DFT results

N adatom on clean InAs(110), surface coverage 0.64 /nm²; r2SCAN+rVV10 (remark: a bond of the surface opens); shortest bond from adsorbate N to surface In: 2.10 Å; shortest bond from adsorbate N to surface As: 1.82 Å
w-aluminum nitride, Ge(Al)–Si(Al) pair, charge -2, atom: Ge with 3 N at 2.10 to 2.51 Å and 2 Al at 2.68 Å, part of the defect; r2SCAN ΔSCF (remark: such values missed their lab check); core-level Ge 2p binding-energy shift (relative to Ge on Al's site at charge +1): -4.74 eV; initial-state part of the Ge 2p shift (relative to Ge on Al's site at charge +1): -4.15 eV; final-state (screening) part of the Ge 2p shift (relative to Ge on Al's site at charge +1): -0.59 eV
amorphous In-Ga-Zn-O (In:Ga:Zn = 2:1:2), In atom (bonded to 4 O at 1.99 to 2.10 Å), quenched sample no. 7, free of defects; LAK on r2SCAN geometries (remark: such values missed their lab check, which had only other elements; a learned potential made the glass); quadrupole coupling C_Q of ¹¹⁵In: -294 MHz
bare Cu2O(111) surface, reaction Cu* + NbCl5(g) → [1 Nb in Cu's place, with 4 Cl adsorbed]* + CuCl(g) at a top Cu atom (originally bonded to 1 O), lateral cell area of 1.24 nm²; HSE06-D3(BJ)//r2SCAN+rVV10 (remark: not checked against measurements; a state may be metastable; another spin state is close in energy; its electronic state is in doubt); reaction energy of the conversion: -2.66 eV
fluorinated MgO(111), with 13.1 bridging F per nm², after adsorbing 2.2 HF per nm², reaction HF(g) → HF(surface, split or whole), 0.92 nm² cell; HSE06//r2SCAN+rVV10 (remark: not checked against measurements); mean reaction energy (from zero up to this coverage): -0.17 eV; mean reaction energy (from 1.1 per nm² up to this coverage): -0.27 eV
N2H4* → 2 NH2* on Cp-precovered Mo(321) (2.4 Cp/nm²), simulation cell of 1.67 nm² in the surface plane; harmonic transition-state theory on RPBE//rev-vdW-DF2 (remark: the layer has a lower arrangement that the search missed; any barrier to entering the layer is left out); log10 of the reaction probability per collision from the gas (300 °C, if the layer doesn't block it): -2.9
the transition state in the aqueous cleavage of the Si-Si bond of SiH3-SiH3 (a cluster model of silicon) by HF2⁻, 6 further explicit waters, etchant at 1 mol/L, direct path with no adduct; at this point: Si-F forms, Si-Si breaks and 2 H transfers; B3LYP-D4/C-PCM; Si-Si distance (bond to the leaving group): 3.335 Å; magnitude of the imaginary frequency: 765 cm-1; Si-F distance (forming bond): 1.654 Å; angle between the forming bond and the bond to the leaving group: 169 degrees
NH2N* → NH2* + N* on Ir(100); RPBE//rev-vdW-DF2 (remark: not checked against measurements); reaction energy (each species adsorbed separately): -1.01 eV
otherwise H-covered Ge(001) with a (2×1) reconstruction, reaction PH2* + H* → PH* + H2(g) (elimination from an adsorbed fragment; the group's H leaves with the other site's H) at neighbouring atoms of two dimers in one row (Ge-PH2 and Ge-H), 2.56 nm² slab cell; transition-state theory on r2SCAN+rVV10 (remark: not checked against measurements; a spin crossing wasn't calculated); log10 of the rate constant of crossing the barrier in s⁻¹ (300 °C): -2.9; log10 of the rate constant of crossing the barrier in s⁻¹ (400 °C): -0.2; log10 of the rate constant of crossing the barrier in s⁻¹ (500 °C): 1.8
Si3N4 on polar Al0.25Ga0.75N surfaces, interstitial H (charge +1; 1.4 Å into the Al0.25Ga0.75N from the interface at the metal face (0001) of Al0.25Ga0.75N; nearest its centre are H at 0.0 Å, N at 1.0 Å and Ga at 2.0 Å) in a stack; PBEsol on HSE06 geometries (remark: atoms' shifts narrowly missed their lab check; one small model of the interface); initial-state N 1s binding-energy shift caused by the defect (one atom 2.7 Å from the defect's centre, the lower in value of 2 sorts there): 0.38 eV; initial-state N 1s binding-energy shift caused by the defect (one atom 2.7 Å from the defect's centre, the higher in value of 2 sorts there): 0.69 eV; initial-state N 1s binding-energy shift caused by the defect (one atom 2.8 Å from the defect's centre): 0.73 eV; initial-state Si 2p binding-energy shift caused by the defect (one atom 3.0 Å from the defect's centre): 0.48 eV; initial-state Ga 2p binding-energy shift caused by the defect (one atom 3.1 Å from the defect's centre): 0.38 eV; initial-state N 1s binding-energy shift caused by the defect (one atom 3.1 Å from the defect's centre): 0.38 eV
initially bare β-Si3N4(10-10), then modified (2 N replaced by 3 O: 6.0 per nm²), recoil ejection of Si from the surface, kick along the outward normal to the Si atom, which has 4 Si-O bonds to the surface and lies 2.42 Å below the highest atom, 1.32 nm² cell at 0 K; HSE06 on r2SCAN geometries (remark: not checked against measurements); frozen-atom removal energy (to take neutral Si far away with every atom frozen): 20.72 eV
SrHfO3 perovskite (1 In replacing Hf, 1 H interstitial, 8-f.u. cell), zero-stress geometry in P1, lowest-energy atomic arrangement found, axes chosen so that a_pc ≤ b_pc ≤ c_pc; LDA (remark: not checked against measurements); lattice constant a: 4.035 Å; lattice constant b: 4.051 Å; lattice constant c: 4.058 Å; volume per formula unit: 66.34 Å³; mean bond angle at the anions that join octahedra: 154.5 degrees; largest deviation of a cell angle from 90°: 0.8 degrees